DFT results

α-alumina (R-3c), N–C defect pair (N_O–C_Al), charge -1, spin 1/2, about C1 symmetry, nucleus: Al with 6 O at 1.75 to 2.12 Å, 3.15 Å from the atom with the most spin / HSE (remark: this charge is never the stable one; the isotropic part lacks core polarization) / smallest-magnitude principal value of the ²⁷Al hyperfine tensor 16.0 MHz / intermediate-magnitude principal value of the ²⁷Al hyperfine tensor 16.2 MHz / largest-magnitude principal component of A(²⁷Al) 20.3 MHz
hydroxylated anatase TiO2(001) surface (4.7 terminal OH/nm²), Cl atom (in ClMoO2; bonded to Mo) of the adsorbed product of the step O-H* + MoO2Cl2 → O-MoO2Cl* + HCl, coverage = 0.78/nm2 / r2SCAN on r2SCAN+rVV10 geometries (remark: the real surface's full reconstruction is left out; the product may have lower forms) / ground-state partial charge on Cl from Bader analysis -0.45 e / Bader atomic charge q(Cl) in the core-hole final state, hole charge counted 0.15 e / core-hole-induced increase in the adsorbate's Bader electron count (overestimates CT) 0.31
pair of (001) TiN electrodes separated by amorphous HfO2 and amorphous SiO2 (stack enriched in O by 1.7 atoms/nm²), Ti atom (bonded to 1 F at 1.98 Å and 5 N at 2.03 to 2.22 Å; bonded to the added F; in the electrode's outer plane against the amorphous HfO2) at interstitial F (1.8 Å into the amorphous HfO2 from the electrode's outer plane) in a stack / PBEsol ΔSCF on r2SCAN geometries (remark: atoms' shifts narrowly missed their lab check; one small model of the interface; includes a wider rearrangement of the stack) / Ti 2p3/2 core-electron binding energy (CEBE) from the Fermi level, with one-line calibration to experiment 455.74 eV / ΔBE of Ti 2p (reference: mean line inside the electrode, defect absent) 0.17 eV / initial-state contribution to the Ti 2p core-level shift relative to the mean line position inside the electrode without the defect 0.19 eV / final-state shift ΔE_final(Ti 2p) from the defect-free electrode-interior average -0.02 eV
S–La pair (neutral atoms, isolated), lowest-energy state found, with respect to the isolated atoms / scalar-relativistic CCSD(T) (remark: not checked against measurements) / energy relative to the separated atoms at R = 0.9 Å 240.6 eV / energy relative to the separated atoms at R = 1 Å 164.0 eV / energy relative to the separated atoms at R = 1.1 Å 111.8 eV / energy relative to the separated atoms at R = 1.2 Å 74.69 eV / energy relative to the separated atoms at R = 1.3 Å 49.11 eV / energy relative to the separated atoms at R = 1.4 Å 31.41 eV
interstitial Cs in amorphous SiO2, Fermi level at the middle of the band gap / HSE06 on r2SCAN geometries (remark: not checked against measurements; a learned potential made the glass) / thermodynamically stable charge state 1 e
Si(001)-2×1 with all other surface sites capped by H, band of the Ge-H stretch of GeH bonded to Ge and two Si (one mode per cell) at the reacting site after the step H2O(g) → OH* + H* (at the two atoms of one dimer (bare Ge and bare Ge)), 2.4 nm² supercell / r2SCAN+rVV10 (remark: not checked against measurements; this method's intensities are noisy on Si and Ge, and weak ones by twofold or more; the product may have lower forms) / infrared intensity per cell for polarization perpendicular to the surface 26 km/mol
Nb vacancy on Al-terminated D022 Al3Nb(110), unreconstructed surface, lowest-energy termination / PBEsol + transition-state theory with r2SCAN vibrations (remark: the same calculation in r2SCAN missed its lab check on pure metals' adatoms; a lower path may exist; an unusually large prefactor, for which the harmonic approximation is untested) / log₁₀(D_∥ / cm² s⁻¹) of the defect at 300 °C, parallel to [-110] -39.9 / log10 [δ_sD_s (cm³/s)] along [-110], 100 °C, stoichiometric compound -96.0 / log10 [δ_sD_s (cm³/s)] along [-110], 300 °C, stoichiometric compound -64.2 / log10 [δ_sD_s (cm³/s)] along [-110], 400 °C, stoichiometric compound -55.4
gas-phase reaction Al(CH3CH(CH2)CH3)Br2 → Al(CH3CH(CH2)CH3)Br + Br / ωB97M-V//PBE0-D3(BJ) (remark: not checked against measurements) / enthalpy of reaction at 298 K 422.6 kJ mol⁻¹
zinc-blende AlP (F-43m), Si on P's site, charge -1, no free-carrier scattering, 1e20 defects/cm³ / HSE06 (partly with r2SCAN force constants) + T-matrix and Boltzmann transport (remark: the same calculation in r2SCAN missed its lab check on dopants that give free carriers; the defect's scattering is probably a little low; the change in the bonds probably reaches beyond the atoms calculated) / suppression of the phonon thermal conductivity at 300 K 14 % / additional thermal resistivity at 300 K 1.6 m K/kW
COH* dissociation into OH* and C* on the Si-terminated IrSi(011) surface (lattice parameters b < a < c) / RPBE//rev-vdW-DF2 / activation energy from the adsorbed reactant 1.07 eV
wurtzite ZnO (P63mc), Mg on Zn's site next to interstitial H, charge +1, Cs symmetry, atom: the defect's Mg, with 4 O as neighbours / r²SCAN / Einstein frequency along the stiffest axis (all other atoms fixed) 414 cm⁻¹ / middle principal Einstein frequency of the atom with the rest of the lattice held fixed 401 cm⁻¹ / lowest vibrational wavenumber from the single-atom partial Hessian (all other atoms frozen) 364 cm⁻¹
gaseous GaMe2(dmp), name: (3-dimethylaminopropyl)dimethylgallium / ωB97M-V//ωB97X-D3(BJ) / C 2p character of the orbital vacated on vertical ionization 72 % / Ga 4p character of the orbital vacated on vertical ionization 11 % / H 1s character of the orbital vacated on vertical ionization 9 % / C 2s character of the orbital vacated on vertical ionization 5 % / RMS radius of the orbital vacated by vertical ionization 2.0 Å